Computed values

## gaseous CBr2, name: dibromomethylene
binary-encounter-Bethe (BEB) theory on Hartree-Fock orbitals with an ωB97M-V threshold results
remark: this method missed its lab check
peak total electron-impact ionization cross section: 9.54 Å²

## oxygen vacancy near the a-SiO2/β-Ga2O3(-201) interface, site 3.0 Å inside β-Ga2O3, measured from interface 2, coordinated by 4 Ga
TASK results
remark: one site in one model; the same calculation in HSE06 missed its lab check
effective correlation energy U (charge 0): 1.66 eV

## α-cristobalite SiO2(101) with 4.9 single silanols per nm², reaction O-WCl4* + H2S → O-WCl3(SH)* + HCl (co-reactant's ligand exchange; following O-H* + WCl5 → O-WCl4* + HCl; the grafted W is bonded to one O and one OH of the surface), 1.63 nm² cell
r2SCAN+rVV10 results
remark: this method missed its lab check on barriers; the saddle may be that of another motion
activation barrier (from the adsorbed state): 0.76 eV
transition-state energy (relative to the separated reactants): -0.11 eV
reverse barrier (from the adsorbed products): 0.01 eV
overall barrier (largest rise from any state to a later one, desorption included): 0.94 eV

## Sn segregant at the coincidence interface between Ir(111) and β-Si3N4(0001), areal solute density 1/1.60 nm⁻², commensurate 25:3 surface cells, θ = 30°, ε(Si3N4) = 3.2%, 3.2%
RPBE results
remark: the same calculation in r2SCAN missed its lab check; an idealized interface, with no sites tried inside the Si3N4; the fracture surfaces are metastable
Rice-Wang change in the work of separation per solute atom (negative if embrittling) (solute on the Ir fracture surface): -0.57 eV